Simulation summary

When Cu₃Ga₂CrO₆ (P6₃/mcm) is calculated with r²SCAN+U, the elastic shear modulus is 62 GPa and the modulus of elasticity in tension is 165 GPa.
When Zr4CN3 (Pm-3m) is calculated with DFT-r2SCAN, the formation energy from the elements is -1.74 eV atom⁻¹.
We ran the Bethe-Salpeter equation (on r²SCAN's bands) on K₂(NO₃)(N₃) (Pca2₁) and found that its lowest singlet exciton binding energy from the Bethe–Salpeter equation is 2.876 eV, its splitting between the lowest singlet and the first non-dark singlet is 2448 meV and its singlet–triplet energy gap ΔE_ST is 409.9 meV.
When NdLuSc₂O₆ (Ibca) is calculated with DFT-r2SCAN (remark: 4f moments left out), the magnetic moment is 0.00 μB per atom.
When WMoS4 (P-6m2) is calculated with r²SCAN+rVV10, the bulk modulus B is 59 GPa.
We ran DFT-HSE06 on ZnGaON (P3m1) and found that its magnetic moment is 0.00 μB per atom.
We ran r²SCAN, quasi-harmonic to first order on FeCoB₂ (Pmmn) and found that its average linear CTE at 300 K (r2SCAN) is 7.4 10⁻⁶/K, its r2SCAN average linear TEC in the range 300–1000 K is 9.0 10⁻⁶/K, its thermodynamic Gruneisen parameter γ_th at T = 300 K from the r2SCAN meta-GGA is 1.47 and its α_V B_T (300 K, r²SCAN) is 5.64 MPa/K.
We ran strained cells' levels (r²SCAN, without spin-orbit coupling) on BaSe₂ (C222₁) (temperature: 600, bands: hse06, carriers: electrons, doping: 19) and found that its electron deformation potential is 1.4 eV.
We ran r²SCAN+rVV10 on Sr₂LaO₃ (Immm) and found that its bulk modulus B is 110 GPa.
When Sr₄Pt₅Cd (C2/m) is calculated with anisotropic Eliashberg theory in r²SCAN, the anisotropic Migdal–Eliashberg critical temperature T_c calculated with r²SCAN is 1.0 K.
We ran DFT-PBEsol on Mn2Fe3Al3 (C2/m) and found that its phonon contribution to the resistivity at T = 300 K along the best-conducting axis is 23.99 micro-ohm cm, its mean current spin polarization ⟨P⟩ (e-ph scattering only) is 46 %, its unsigned mean current spin polarisation with phonon scattering alone is 46 % and its largest phonon-limited transport spin polarisation along any direction is 77 %.
When Tm₂GaSi₃ (Imm2) is calculated with DFT-r2SCAN, the formation energy from the elements is -0.58 eV atom⁻¹.